Relaxed structures from a DFT study of these cases:
- a 2-atom Sb cluster on Mo(110), with half a layer of O in threefold hollows (2×1)
- a single Sb adatom on Mo(110), with half a layer of O in threefold hollows (2×1)
- a 3-atom Sb cluster on Mo(110), with half a layer of O in threefold hollows (2×1)

They can include metastable forms and reference structures, such as a clean host or a free molecule. Learned potentials proposed many of the starting structures, and made any amorphous part.

A slab (Mo64O8Sb), relaxed in r2SCAN+rVV10 with the first 32 atoms held:
73
Lattice="10.8912 0 0 -3.6304 10.2683 0 0 0 26.3" pbc="T T F"
Mo 0.908 1.284 2
Mo 3.63 1.284 2
Mo 6.353 1.284 2
Mo 9.076 1.284 2
Mo 0 3.851 2
Mo 2.723 3.851 2
Mo 5.446 3.851 2
Mo 8.168 3.851 2
Mo -0.908 6.418 2
Mo 1.815 6.418 2
Mo 4.538 6.418 2
Mo 7.261 6.418 2
Mo -1.815 8.985 2
Mo 0.908 8.985 2
Mo 3.63 8.985 2
Mo 6.353 8.985 2
Mo 0 0 4.223
Mo 2.723 0 4.223
Mo 5.446 0 4.223
Mo 8.168 0 4.223
Mo -0.908 2.567 4.223
Mo 1.815 2.567 4.223
Mo 4.538 2.567 4.223
Mo 7.261 2.567 4.223
Mo -1.815 5.134 4.223
Mo 0.908 5.134 4.223
Mo 3.63 5.134 4.223
Mo 6.353 5.134 4.223
Mo -2.723 7.701 4.223
Mo 0 7.701 4.223
Mo 2.723 7.701 4.223
Mo 5.446 7.701 4.223
Mo 3.619 1.298 6.419
Mo 9.059 1.298 6.437
Mo 2.693 3.846 6.399
Mo 1.801 6.433 6.42
Mo 0.892 9.003 6.42
Mo 6.333 8.991 6.443
Mo 0.897 1.286 6.478
Mo 6.352 1.289 6.482
Mo 5.43 3.848 6.455
Mo -0.022 3.861 6.486
Mo 8.142 3.869 6.46
Mo -0.921 6.435 6.506
Mo 4.536 6.419 6.483
Mo 7.247 6.428 6.461
Mo -1.801 9.013 6.454
Mo 3.629 8.987 6.48
Mo 5.362 0.063 8.627
Mo 10.8 0.071 8.64
Mo 4.424 2.661 8.594
Mo 9.878 2.664 8.637
Mo 3.505 5.176 8.593
Mo 2.636 7.802 8.609
Mo 1.832 2.531 8.681
Mo 7.282 2.547 8.709
Mo 0.928 5.1 8.67
Mo 6.309 5.08 8.727
Mo 0.031 7.681 8.684
Mo 8.092 7.82 8.651
Mo -0.878 10.243 8.671
Mo 4.572 10.227 8.699
Mo 8.995 5.237 8.761
Mo 5.501 7.664 8.768
O 1.307 0.913 9.801
O 6.755 0.905 9.799
O 5.816 3.413 9.828
O 0.414 3.477 9.808
O 4.748 5.998 9.82
O 4.046 8.624 9.825
O -1.303 8.665 9.841
O -0.369 6.064 9.851
Sb 7.497 6.363 10.868

A slab (Mo64O8Sb), relaxed in RPBE with the first 32 atoms held:
73
Lattice="10.8912 0 0 -3.6304 10.2683 0 0 0 26.3" pbc="T T F"
Mo 0.908 1.284 2
Mo 3.63 1.284 2
Mo 6.353 1.284 2
Mo 9.076 1.284 2
Mo 0 3.851 2
Mo 2.723 3.851 2
Mo 5.446 3.851 2
Mo 8.168 3.851 2
Mo -0.908 6.418 2
Mo 1.815 6.418 2
Mo 4.538 6.418 2
Mo 7.261 6.418 2
Mo -1.815 8.985 2
Mo 0.908 8.985 2
Mo 3.63 8.985 2
Mo 6.353 8.985 2
Mo 0 0 4.223
Mo 2.723 0 4.223
Mo 5.446 0 4.223
Mo 8.168 0 4.223
Mo -0.908 2.567 4.223
Mo 1.815 2.567 4.223
Mo 4.538 2.567 4.223
Mo 7.261 2.567 4.223
Mo -1.815 5.134 4.223
Mo 0.908 5.134 4.223
Mo 3.63 5.134 4.223
Mo 6.353 5.134 4.223
Mo -2.723 7.701 4.223
Mo 0 7.701 4.223
Mo 2.723 7.701 4.223
Mo 5.446 7.701 4.223
Mo 2.691 3.848 6.436
Mo 0.896 1.285 6.521
Mo 3.616 1.3 6.455
Mo 6.352 1.289 6.526
Mo 9.056 1.299 6.478
Mo -0.024 3.861 6.532
Mo 5.431 3.85 6.499
Mo 8.14 3.871 6.507
Mo 1.797 6.433 6.459
Mo 4.538 6.418 6.529
Mo 7.246 6.428 6.506
Mo -1.801 9.007 6.496
Mo 0.889 9.004 6.458
Mo 3.63 8.986 6.524
Mo 6.332 8.99 6.49
Mo -0.922 6.433 6.553
Mo 5.356 0.075 8.699
Mo 10.791 0.078 8.711
Mo 4.423 2.666 8.666
Mo 9.873 2.665 8.714
Mo 0.919 5.107 8.748
Mo 3.499 5.188 8.666
Mo 2.631 7.809 8.68
Mo 8.09 7.811 8.738
Mo -0.892 10.244 8.745
Mo 1.82 2.535 8.754
Mo 7.27 2.553 8.79
Mo 6.304 5.088 8.816
Mo 0.021 7.685 8.762
Mo 4.56 10.232 8.778
Mo 8.986 5.247 8.851
Mo 5.489 7.668 8.855
O 1.31 0.915 9.912
O 6.755 0.907 9.916
O 5.809 3.413 9.946
O 0.414 3.479 9.92
O 4.733 5.989 9.942
O 4.043 8.627 9.944
O -0.364 6.069 9.972
O -1.295 8.672 9.959
Sb 7.479 6.387 11.008

A slab (Mo64O8Sb), relaxed in PBEsol with the first 32 atoms held:
73
Lattice="10.8912 0 0 -3.6304 10.2683 0 0 0 26.3" pbc="T T F"
Mo 0.908 1.284 2
Mo 3.63 1.284 2
Mo 6.353 1.284 2
Mo 9.076 1.284 2
Mo 0 3.851 2
Mo 2.723 3.851 2
Mo 5.446 3.851 2
Mo 8.168 3.851 2
Mo -0.908 6.418 2
Mo 1.815 6.418 2
Mo 4.538 6.418 2
Mo 7.261 6.418 2
Mo -1.815 8.985 2
Mo 0.908 8.985 2
Mo 3.63 8.985 2
Mo 6.353 8.985 2
Mo 0 0 4.223
Mo 2.723 0 4.223
Mo 5.446 0 4.223
Mo 8.168 0 4.223
Mo -0.908 2.567 4.223
Mo 1.815 2.567 4.223
Mo 4.538 2.567 4.223
Mo 7.261 2.567 4.223
Mo -1.815 5.134 4.223
Mo 0.908 5.134 4.223
Mo 3.63 5.134 4.223
Mo 6.353 5.134 4.223
Mo -2.723 7.701 4.223
Mo 0 7.701 4.223
Mo 2.723 7.701 4.223
Mo 5.446 7.701 4.223
Mo 3.618 1.301 6.401
Mo 9.058 1.3 6.418
Mo 2.692 3.85 6.383
Mo 5.428 3.848 6.431
Mo 8.141 3.87 6.439
Mo 1.8 6.434 6.402
Mo 7.246 6.429 6.438
Mo -1.802 9.016 6.427
Mo 0.891 9.004 6.402
Mo 6.331 8.994 6.423
Mo 0.895 1.289 6.454
Mo 6.349 1.29 6.46
Mo -0.024 3.862 6.464
Mo -0.921 6.436 6.481
Mo 4.537 6.423 6.464
Mo 3.628 8.988 6.456
Mo 5.364 0.073 8.585
Mo 10.8 0.084 8.598
Mo 1.822 2.538 8.636
Mo 4.429 2.667 8.556
Mo 9.883 2.674 8.6
Mo 0.916 5.107 8.628
Mo 3.505 5.186 8.556
Mo 0.018 7.685 8.64
Mo 2.638 7.81 8.568
Mo 8.104 7.839 8.598
Mo -0.893 10.251 8.623
Mo 7.273 2.549 8.663
Mo 6.293 5.078 8.675
Mo 9 5.243 8.707
Mo 5.493 7.669 8.73
Mo 4.56 10.229 8.654
O 1.319 0.916 9.757
O 6.766 0.905 9.757
O 5.83 3.415 9.787
O 0.426 3.479 9.766
O 4.771 5.997 9.78
O -0.378 6.063 9.806
O 4.051 8.62 9.783
O -1.3 8.666 9.796
Sb 7.481 6.385 10.788

A slab (Mo64O8Sb2), relaxed in r2SCAN+rVV10 with the first 32 atoms held:
74
Lattice="10.8912 0 0 -3.6304 10.2683 0 0 0 26.3" pbc="T T F"
Mo 0.908 1.284 2
Mo 3.63 1.284 2
Mo 6.353 1.284 2
Mo 9.076 1.284 2
Mo 0 3.851 2
Mo 2.723 3.851 2
Mo 5.446 3.851 2
Mo 8.168 3.851 2
Mo -0.908 6.418 2
Mo 1.815 6.418 2
Mo 4.538 6.418 2
Mo 7.261 6.418 2
Mo -1.815 8.985 2
Mo 0.908 8.985 2
Mo 3.63 8.985 2
Mo 6.353 8.985 2
Mo 0 0 4.223
Mo 2.723 0 4.223
Mo 5.446 0 4.223
Mo 8.168 0 4.223
Mo -0.908 2.567 4.223
Mo 1.815 2.567 4.223
Mo 4.538 2.567 4.223
Mo 7.261 2.567 4.223
Mo -1.815 5.134 4.223
Mo 0.908 5.134 4.223
Mo 3.63 5.134 4.223
Mo 6.353 5.134 4.223
Mo -2.723 7.701 4.223
Mo 0 7.701 4.223
Mo 2.723 7.701 4.223
Mo 5.446 7.701 4.223
Mo 3.606 1.287 6.418
Mo 6.346 1.275 6.437
Mo 8.18 3.87 6.427
Mo 1.823 6.419 6.445
Mo 4.519 6.451 6.444
Mo 0.9 8.966 6.399
Mo 6.317 9.012 6.443
Mo 0.875 1.302 6.485
Mo 9.043 1.294 6.475
Mo 0 3.866 6.495
Mo 2.713 3.863 6.451
Mo 5.432 3.876 6.46
Mo -0.885 6.423 6.474
Mo 7.263 6.43 6.453
Mo -1.818 8.982 6.47
Mo 3.612 8.987 6.466
Mo 5.343 0.002 8.53
Mo 10.837 0.02 8.635
Mo 4.508 2.562 8.622
Mo 7.208 2.668 8.628
Mo 6.335 5.195 8.569
Mo 2.644 7.79 8.649
Mo 8.098 7.828 8.632
Mo 1.808 2.488 8.719
Mo 9.885 2.615 8.738
Mo 0.943 5.078 8.715
Mo 3.618 5.156 8.7
Mo 9.015 5.164 8.712
Mo 0.05 7.626 8.679
Mo 5.463 7.731 8.664
Mo -0.895 10.196 8.666
Mo 8.11 0.084 8.799
O 1.388 0.81 9.835
O -0.475 6.037 9.838
O 5.064 6.129 9.819
O -1.359 8.556 9.815
O 4.081 8.63 9.826
O 9.593 0.944 9.884
O 0.392 3.459 9.869
O 7.65 4.273 9.863
Sb 5.976 1.39 10.772
Sb 3.313 3.505 10.888

A slab (Mo64O8Sb2), relaxed in RPBE with the first 32 atoms held:
74
Lattice="10.8912 0 0 -3.6304 10.2683 0 0 0 26.3" pbc="T T F"
Mo 0.908 1.284 2
Mo 3.63 1.284 2
Mo 6.353 1.284 2
Mo 9.076 1.284 2
Mo 0 3.851 2
Mo 2.723 3.851 2
Mo 5.446 3.851 2
Mo 8.168 3.851 2
Mo -0.908 6.418 2
Mo 1.815 6.418 2
Mo 4.538 6.418 2
Mo 7.261 6.418 2
Mo -1.815 8.985 2
Mo 0.908 8.985 2
Mo 3.63 8.985 2
Mo 6.353 8.985 2
Mo 0 0 4.223
Mo 2.723 0 4.223
Mo 5.446 0 4.223
Mo 8.168 0 4.223
Mo -0.908 2.567 4.223
Mo 1.815 2.567 4.223
Mo 4.538 2.567 4.223
Mo 7.261 2.567 4.223
Mo -1.815 5.134 4.223
Mo 0.908 5.134 4.223
Mo 3.63 5.134 4.223
Mo 6.353 5.134 4.223
Mo -2.723 7.701 4.223
Mo 0 7.701 4.223
Mo 2.723 7.701 4.223
Mo 5.446 7.701 4.223
Mo 0.898 8.969 6.437
Mo 0.877 1.301 6.527
Mo 3.605 1.29 6.459
Mo 6.343 1.278 6.476
Mo 9.042 1.295 6.524
Mo 0 3.864 6.541
Mo 2.713 3.863 6.492
Mo 5.432 3.873 6.5
Mo 8.177 3.87 6.467
Mo -0.884 6.421 6.513
Mo 1.822 6.42 6.487
Mo 4.522 6.448 6.488
Mo 7.26 6.432 6.491
Mo -1.82 8.983 6.514
Mo 3.612 8.989 6.511
Mo 6.315 9.015 6.483
Mo 5.341 0.011 8.603
Mo 6.333 5.194 8.643
Mo 10.832 0.031 8.724
Mo 4.5 2.566 8.713
Mo 7.199 2.674 8.714
Mo 5.449 7.732 8.746
Mo 2.637 7.797 8.723
Mo 8.093 7.829 8.704
Mo -0.897 10.199 8.744
Mo 1.807 2.49 8.797
Mo 9.881 2.619 8.823
Mo 0.932 5.075 8.795
Mo 3.613 5.155 8.784
Mo 9.005 5.167 8.779
Mo 0.035 7.621 8.755
Mo 8.099 0.092 8.88
O 5.073 6.125 9.936
O -1.363 8.553 9.926
O 4.074 8.633 9.944
O 1.396 0.81 9.952
O 9.581 0.937 10.007
O 0.403 3.453 9.99
O 7.643 4.284 9.988
O -0.472 6.031 9.954
Sb 5.941 1.396 10.912
Sb 3.338 3.502 11.034

A slab (Mo64O8Sb2), relaxed in PBEsol with the first 32 atoms held:
74
Lattice="10.8912 0 0 -3.6304 10.2683 0 0 0 26.3" pbc="T T F"
Mo 0.908 1.284 2
Mo 3.63 1.284 2
Mo 6.353 1.284 2
Mo 9.076 1.284 2
Mo 0 3.851 2
Mo 2.723 3.851 2
Mo 5.446 3.851 2
Mo 8.168 3.851 2
Mo -0.908 6.418 2
Mo 1.815 6.418 2
Mo 4.538 6.418 2
Mo 7.261 6.418 2
Mo -1.815 8.985 2
Mo 0.908 8.985 2
Mo 3.63 8.985 2
Mo 6.353 8.985 2
Mo 0 0 4.223
Mo 2.723 0 4.223
Mo 5.446 0 4.223
Mo 8.168 0 4.223
Mo -0.908 2.567 4.223
Mo 1.815 2.567 4.223
Mo 4.538 2.567 4.223
Mo 7.261 2.567 4.223
Mo -1.815 5.134 4.223
Mo 0.908 5.134 4.223
Mo 3.63 5.134 4.223
Mo 6.353 5.134 4.223
Mo -2.723 7.701 4.223
Mo 0 7.701 4.223
Mo 2.723 7.701 4.223
Mo 5.446 7.701 4.223
Mo 3.604 1.288 6.398
Mo 6.348 1.275 6.414
Mo 2.712 3.864 6.428
Mo 5.432 3.875 6.438
Mo 8.18 3.874 6.403
Mo 1.82 6.423 6.425
Mo 7.263 6.434 6.432
Mo 4.517 6.452 6.422
Mo -1.821 8.982 6.448
Mo 0.897 8.966 6.379
Mo 3.612 8.99 6.446
Mo 6.314 9.017 6.425
Mo 0.876 1.301 6.458
Mo 9.044 1.294 6.456
Mo -0.001 3.867 6.472
Mo -0.886 6.422 6.452
Mo 5.346 0.005 8.489
Mo 6.323 5.205 8.535
Mo 10.84 0.029 8.601
Mo 4.513 2.558 8.574
Mo 7.217 2.676 8.587
Mo 3.61 5.165 8.65
Mo 0.035 7.623 8.633
Mo 5.448 7.739 8.619
Mo 2.643 7.805 8.607
Mo 8.1 7.83 8.592
Mo -0.897 10.196 8.626
Mo 1.806 2.486 8.674
Mo 9.886 2.616 8.698
Mo 0.929 5.075 8.669
Mo 9.011 5.163 8.674
Mo 8.11 0.094 8.759
O 1.396 0.811 9.795
O 9.593 0.944 9.843
O 0.408 3.455 9.825
O 7.622 4.291 9.812
O -0.469 6.03 9.793
O 5.049 6.13 9.77
O -1.354 8.554 9.772
O 4.081 8.636 9.783
Sb 5.977 1.411 10.72
Sb 3.316 3.502 10.823

A slab (Mo64O8Sb3), relaxed in r2SCAN+rVV10 with the first 32 atoms held:
75
Lattice="10.8912 0 0 -3.6304 10.2683 0 0 0 26.3" pbc="T T F"
Mo 0.908 1.284 2
Mo 3.63 1.284 2
Mo 6.353 1.284 2
Mo 9.076 1.284 2
Mo 0 3.851 2
Mo 2.723 3.851 2
Mo 5.446 3.851 2
Mo 8.168 3.851 2
Mo -0.908 6.418 2
Mo 1.815 6.418 2
Mo 4.538 6.418 2
Mo 7.261 6.418 2
Mo -1.815 8.985 2
Mo 0.908 8.985 2
Mo 3.63 8.985 2
Mo 6.353 8.985 2
Mo 0 0 4.223
Mo 2.723 0 4.223
Mo 5.446 0 4.223
Mo 8.168 0 4.223
Mo -0.908 2.567 4.223
Mo 1.815 2.567 4.223
Mo 4.538 2.567 4.223
Mo 7.261 2.567 4.223
Mo -1.815 5.134 4.223
Mo 0.908 5.134 4.223
Mo 3.63 5.134 4.223
Mo 6.353 5.134 4.223
Mo -2.723 7.701 4.223
Mo 0 7.701 4.223
Mo 2.723 7.701 4.223
Mo 5.446 7.701 4.223
Mo 3.615 1.28 6.401
Mo 6.342 1.3 6.431
Mo 2.722 3.842 6.414
Mo 5.425 3.856 6.43
Mo 1.831 6.412 6.435
Mo 4.505 6.417 6.448
Mo 7.253 6.446 6.434
Mo 0.896 8.989 6.408
Mo 0.909 1.288 6.468
Mo 9.066 1.307 6.455
Mo 0.007 3.876 6.486
Mo 8.164 3.866 6.478
Mo -0.892 6.424 6.473
Mo -1.819 8.99 6.478
Mo 3.623 8.98 6.477
Mo 6.326 8.989 6.485
Mo 6.345 5.242 8.522
Mo 5.396 0.046 8.568
Mo 4.458 2.57 8.585
Mo 2.656 7.747 8.596
Mo 8.13 7.739 8.648
Mo 10.83 0.063 8.704
Mo 8.112 0.165 8.666
Mo 1.804 2.485 8.661
Mo 9.914 2.585 8.693
Mo 7.176 2.694 8.731
Mo 0.948 5.03 8.666
Mo 3.572 5.136 8.697
Mo 8.981 5.199 8.739
Mo 0.026 7.604 8.668
Mo -0.899 10.177 8.68
Mo 5.447 7.776 8.828
O 0.505 3.44 9.844
O -0.434 5.986 9.837
O 4.015 6.763 9.798
O -1.31 8.515 9.837
O 1.399 0.878 9.859
O 9.511 0.993 9.896
O 8.618 3.553 9.881
O 6.84 8.66 9.887
Sb 5.427 3.966 10.785
Sb 3.038 9.476 10.877
Sb 4.308 1.059 10.956

A slab (Mo64O8Sb3), relaxed in RPBE with the first 32 atoms held:
75
Lattice="10.8912 0 0 -3.6304 10.2683 0 0 0 26.3" pbc="T T F"
Mo 0.908 1.284 2
Mo 3.63 1.284 2
Mo 6.353 1.284 2
Mo 9.076 1.284 2
Mo 0 3.851 2
Mo 2.723 3.851 2
Mo 5.446 3.851 2
Mo 8.168 3.851 2
Mo -0.908 6.418 2
Mo 1.815 6.418 2
Mo 4.538 6.418 2
Mo 7.261 6.418 2
Mo -1.815 8.985 2
Mo 0.908 8.985 2
Mo 3.63 8.985 2
Mo 6.353 8.985 2
Mo 0 0 4.223
Mo 2.723 0 4.223
Mo 5.446 0 4.223
Mo 8.168 0 4.223
Mo -0.908 2.567 4.223
Mo 1.815 2.567 4.223
Mo 4.538 2.567 4.223
Mo 7.261 2.567 4.223
Mo -1.815 5.134 4.223
Mo 0.908 5.134 4.223
Mo 3.63 5.134 4.223
Mo 6.353 5.134 4.223
Mo -2.723 7.701 4.223
Mo 0 7.701 4.223
Mo 2.723 7.701 4.223
Mo 5.446 7.701 4.223
Mo 3.614 1.28 6.442
Mo 0.905 1.286 6.515
Mo 6.341 1.299 6.479
Mo 9.066 1.306 6.503
Mo 2.722 3.845 6.455
Mo 0.007 3.871 6.531
Mo 5.424 3.855 6.471
Mo 8.166 3.86 6.526
Mo -0.894 6.423 6.514
Mo 1.828 6.415 6.475
Mo 4.5 6.422 6.491
Mo 7.252 6.446 6.474
Mo -1.819 8.989 6.523
Mo 0.896 8.996 6.45
Mo 3.62 8.983 6.518
Mo 6.326 8.988 6.534
Mo 6.335 5.233 8.591
Mo 5.393 0.052 8.666
Mo 8.105 0.166 8.748
Mo 1.8 2.479 8.735
Mo 4.456 2.576 8.667
Mo 0.938 5.027 8.739
Mo 0.024 7.602 8.744
Mo 8.132 7.741 8.733
Mo 2.652 7.758 8.67
Mo 10.822 0.057 8.798
Mo 9.908 2.594 8.788
Mo 7.169 2.702 8.823
Mo 3.572 5.15 8.78
Mo 8.98 5.205 8.82
Mo -0.899 10.178 8.757
Mo 5.433 7.768 8.897
O 3.982 6.777 9.933
O 1.416 0.872 9.975
O 9.508 0.987 10.016
O 0.529 3.442 9.962
O 8.611 3.561 10.005
O -0.422 5.988 9.953
O -1.296 8.517 9.951
O 6.832 8.627 10.008
Sb 5.417 3.995 10.922
Sb 3.034 9.49 11.023
Sb 4.325 1.105 11.115

A slab (Mo64O8Sb3), relaxed in PBEsol with the first 32 atoms held:
75
Lattice="10.8912 0 0 -3.6304 10.2683 0 0 0 26.3" pbc="T T F"
Mo 0.908 1.284 2
Mo 3.63 1.284 2
Mo 6.353 1.284 2
Mo 9.076 1.284 2
Mo 0 3.851 2
Mo 2.723 3.851 2
Mo 5.446 3.851 2
Mo 8.168 3.851 2
Mo -0.908 6.418 2
Mo 1.815 6.418 2
Mo 4.538 6.418 2
Mo 7.261 6.418 2
Mo -1.815 8.985 2
Mo 0.908 8.985 2
Mo 3.63 8.985 2
Mo 6.353 8.985 2
Mo 0 0 4.223
Mo 2.723 0 4.223
Mo 5.446 0 4.223
Mo 8.168 0 4.223
Mo -0.908 2.567 4.223
Mo 1.815 2.567 4.223
Mo 4.538 2.567 4.223
Mo 7.261 2.567 4.223
Mo -1.815 5.134 4.223
Mo 0.908 5.134 4.223
Mo 3.63 5.134 4.223
Mo 6.353 5.134 4.223
Mo -2.723 7.701 4.223
Mo 0 7.701 4.223
Mo 2.723 7.701 4.223
Mo 5.446 7.701 4.223
Mo 0.905 1.289 6.448
Mo 3.61 1.278 6.379
Mo 6.344 1.303 6.413
Mo 9.069 1.308 6.435
Mo 2.72 3.845 6.399
Mo 5.423 3.857 6.408
Mo -0.895 6.422 6.449
Mo 1.829 6.413 6.416
Mo 4.502 6.419 6.43
Mo 7.252 6.451 6.417
Mo 0.894 8.99 6.391
Mo 0.004 3.875 6.466
Mo 8.163 3.867 6.458
Mo -1.822 8.99 6.454
Mo 3.624 8.982 6.457
Mo 6.322 8.99 6.465
Mo 5.404 0.051 8.525
Mo 4.459 2.568 8.541
Mo 6.342 5.245 8.486
Mo 8.116 0.174 8.628
Mo 1.795 2.481 8.625
Mo 0.938 5.03 8.626
Mo 0.019 7.604 8.625
Mo 2.661 7.746 8.558
Mo 8.136 7.745 8.612
Mo -0.9 10.181 8.644
Mo 10.832 0.06 8.672
Mo 9.909 2.594 8.663
Mo 7.174 2.703 8.686
Mo 3.581 5.14 8.663
Mo 8.98 5.203 8.702
Mo 5.441 7.778 8.786
O 1.406 0.875 9.826
O 0.511 3.442 9.806
O 8.611 3.553 9.842
O -0.426 5.988 9.794
O 4.003 6.771 9.762
O -1.303 8.516 9.797
O 6.844 8.649 9.843
O 9.518 0.99 9.855
Sb 5.42 3.967 10.728
Sb 3.037 9.478 10.814
Sb 4.3 1.066 10.892
